{"compound": "gas-phase reaction Co(C2H4)(CO)2(NO) → Co(C2H4)(CO)(NO) + CO", "method": "ωB97M-V//PBE0-D3(BJ)", "remark": "this method missed its lab check; the functionals disagree widely; spin-contaminated", "BDE at 298 K [kJ mol⁻¹]": 76.9, "Gibbs energy change on reaction at 298 K and 1 bar [kJ mol⁻¹]": 32, "Gibbs energy change on reaction at 500 K and 1 bar [kJ mol⁻¹]": 0.0, "Gibbs energy change on reaction at 700 K and 1 bar [kJ mol⁻¹]": -32}
{"compound": "gas-phase dissociative ionization e⁻ + Ga(OMe)2 → Ga(OMe) + OCH3⁺ (rearranged) + 2 e⁻", "method": "ωB97M-V//ωB97X-D3(BJ)", "remark": "not checked against measurements", "thermochemical onset at 0 K [eV]": 8.56}
{"compound": "thermal ALD of Ru on Ru(0001) from RuCp2, then O3, then H2", "system": "doses: 10 Pa for 2 s then 100 Pa for 10 s then 100 Pa for 10 s, with 5 s purges", "method": "a mean-field microkinetic model on r²SCAN+rVV10//rev-vdW-DF2 (worse than guessing on published processes)", "remark": "this model missed its lab check; the model has no sink for the precursor's carbon, so any that stays limits growth; no sign that the precursor is stable", "maximum deposition temperature within the ALD window, scanned from 50 to 400 °C [°C]": 400}
{"compound": "gas-phase reaction MoO2Br2 + Si(OH)(OSiH3)3 → MoO2(OH)Br + SiBr(OSiH3)3", "system": "second reactant: a molecular model of a lone silanol; surface modeled: silica", "method": "transition-state theory with Eckart tunneling on ωB97M-V//ωB97X-D3(BJ)", "remark": "not checked against measurements", "high-pressure-limit log₁₀(reaction efficiency per collision) at 100 °C": -18.4, "high-pressure-limit log₁₀(reaction efficiency per collision) at 200 °C": -16.2, "high-pressure-limit log₁₀(reaction efficiency per collision) at 300 °C": -14.7, "high-pressure-limit log₁₀(reaction efficiency per collision) at 400 °C": -13.6}
{"compound": "diamond (C)", "system": "interstitial Al atom (Alᵢ), q = +2, S = 1/2, no scattering by free electrons or holes", "method": "HSE06 (partly with r²SCAN force constants) + T-matrix and Boltzmann transport", "remark": "the same calculation in r2SCAN missed its lab check on dopants that give free carriers; leaves out scattering by the defect's spin or reorientation; from a small supercell, whose images affect the defect strongly", "threshold defect concentration (10% decrease in lattice thermal conductivity κ_lat, 300 K) [cm^-3]": 1.3e+18, "threshold defect concentration (50% decrease in lattice thermal conductivity κ_lat, 300 K) [cm^-3]": 1.8e+19}
{"compound": "single Cl adatom on 1L-WSe₂", "method": "HSE06+D3(BJ)//r²SCAN+rVV10", "remark": "not checked against measurements", "adsorption energy referenced to the isolated gas-phase atom (negative if bound) [eV]": -0.951}
{"compound": "reaction Ir(acac)3(g) + 9/2 Al(CH3)2Cl(g) → IrAl3(s) + 3/2 AlCl3(g) + 3 CH2CCHCCH(g) + 6 CO(g) + 27/2 H2(g) + 3 CH3(g)", "system": "acac: acetylacetonate", "method": "optB88-vdW//rev-vdW-DF2", "remark": "this method missed its lab check, putting depositions too far uphill", "electronic energy of reaction [eV]": 26.71, "thermodynamic driving force as ΔG of reaction at 200 °C, each gas at 1 bar [eV]": 9.40, "thermodynamic driving force as ΔG of reaction at 300 °C, each gas at 1 bar [eV]": 6.52, "thermodynamic driving force as ΔG of reaction at 400 °C, each gas at 1 bar [eV]": 3.62}
{"compound": "Al+Ta co-substituted HfO₂ with the tetragonal P42/nmc structure (cation-site fractions: 6.25% Al, 6.25% Ta)", "system": "Hf₂₈Al₂Ta₂O₆₄ SQS supercell, one configuration, matched to the polar phase's (001) plane at +2% biaxial strain, own lowest-energy orientation", "method": "GGA-PBEsol", "remark": "not checked against measurements; the tetragonal cell is distorted, and is tetragonal only on average", "calculated energy band gap (counting any defect levels) [eV]": 4.01}
{"compound": "fluorinated monoclinic ZrO2(-111), with 18.0 F per nm²", "system": "reaction Zr(HCOO)2* + F* + HCOOH(g) → Zr(HCOO)3* + HF(g) at a top Zr atom (originally bonded to already come out onto the surface, 6.4 Å from its site, and has 6 F), in a rebuilt form of the surface, 1.33 nm² cell", "method": "rev-vdW-DF2//r²SCAN+rVV10", "remark": "not checked against measurements; includes a rearrangement of the surface; the surface has many rebuilt forms, and lower ones may exist; the surface is metastable, as it has a lower form", "energy of reaction for ligand uptake [eV]": 0.11}
{"compound": "gas-phase reaction BBr3 + H2S → BBr2(SH) + HBr", "method": "transition-state theory on r²SCAN-D4//PBE0-D3(BJ)", "remark": "not checked against measurements; the barrier from the reactants' complex may be much higher", "log10 of the pseudo-first-order rate coefficient (s⁻¹) at 200 °C under 100 Pa of the co-reactant": -3.0, "log10 of the pseudo-first-order rate coefficient (s⁻¹) at 300 °C under 100 Pa of the co-reactant": -1.9, "log10 of the pseudo-first-order rate coefficient (s⁻¹) at 400 °C under 100 Pa of the co-reactant": -1.2}
{"compound": "rock-salt ZrN", "space_group": "Fm-3m", "system": "r2SCAN structure", "method": "LAK", "ballistic-limit conductance per cross-sectional area, current crossing the (001) plane [×10¹⁵ S/m²]": 1.06, "ballistic-limit conductance per cross-sectional area, current crossing the (110) plane [×10¹⁵ S/m²]": 1.13, "ballistic-limit conductance per cross-sectional area, current crossing the (111) plane [×10¹⁵ S/m²]": 1.16}
{"compound": "reaction SiCH3* + H* → CH4* + Si* on Ru/Si-terminated CsCl-type RuSi(110)", "method": "harmonic transition-state theory on RPBE//rev-vdW-DF2", "log10(kf/s⁻¹) at 200 °C, per site at unit coverages": -12.6, "log10(kf/s⁻¹) at 300 °C, per site at unit coverages": -8.2, "log10(kf/s⁻¹) at 400 °C, per site at unit coverages": -5.0, "300 °C reverse rate constant per site at unit coverages, log10(k/s⁻¹)": -6.4}
{"compound": "amorphous Si3N4 with 4.3 NH2 and 4.3 NH per nm²", "system": "bis(ethylcyclopentadienyl)ruthenium adsorbed on a full inhibitor layer of 2,2,6,6-tetramethyl-3,5-heptanedione (enol) (bound by Hthd + NH2* → C11H19O2* + NH3; 1.7 per nm²), less one molecule per cell,, 1.16 nm² cell", "method": "optB88-vdW//r²SCAN+rVV10", "remark": "not checked against measurements; crowded by its periodic images; one patch of a glass that a learned potential made; the reference layer relaxed to a lower form; the slab has a lower form", "ΔE_ads for the molecularly adsorbed state (negative = stable) [eV]": -1.35}
{"compound": "gaseous GeH(OMe)3⁻", "system": "doublet, anion of: trimethoxygermane", "method": "ωB97X-D3(BJ)", "remark": "the ion is at best metastable", "lowest net spin population on one methoxy moiety from Hirshfeld partitioning": 0.03, "highest sum of Hirshfeld atomic spin populations over one methoxido ligand": 0.20}
{"compound": "second transition state in the aqueous oxidation of the Ge-Ge bond of GeH2(OH)-GeH3 (a cluster model of germanium) by peracetic acid", "system": "3 further explicit waters, etchant at 1 mol/L, multistep oxidation; at this point: Ge-O forms, Ge-Ge breaks, O-O breaks and 4 H transfers", "method": "B3LYP-D4/C-PCM", "Ge–Ge_LG distance (LG: leaving group) [angstrom]": 2.579, "imaginary frequency magnitude [cm-1]": 497}
{"compound": "clean amorphous InGaZnO₄ surface", "system": "surface Zn atom (bonded to 4 O; 1.6 Å below the adsorbate-free surface's top heavy atom) beside intact adsorbed SiH(NMe2)3, adsorbed at a surface density of 0.86 × 10¹⁴ per cm²", "method": "r²SCAN ΔSCF on r²SCAN+rVV10 geometries", "remark": "its lab check passed, but had no case like this; one small patch, and a learned potential made the glass; its calibration, in a metal, may not carry over; at best metastable, as a reacted form is lower; a bond of the surface opens", "Zn 2p3/2 BE (vs. E_vac of the adsorbate-free surface, one-point calibration to experiment) [eV]": 1027.30}